formula & space group & method & remark & result & expt. \\
\hline
Ba4SnBr10 & I4/m & hybrid DFT (HSE06) & - & calculated band gap E$_{g}$ 4.4 eV & - \\
Mg$_{6}$ZnAl & Amm2, #38 & DFT (PBEsol) & - & ΔE$_{f}$ 0.0 eV/atom & - \\
GaAlSe$_{2}$ & P$\bar{6}$m2, #187 & DFT (LDA) & doubtful & conduction-band effective mass 0.57 m0 & - \\
beta-FeSi$_{2}$ & - & M08-SO & - & calculated smallest direct gap 3.984 eV & smallest direct gap = 0.89 eV (β, 85 K, optical measurements) \\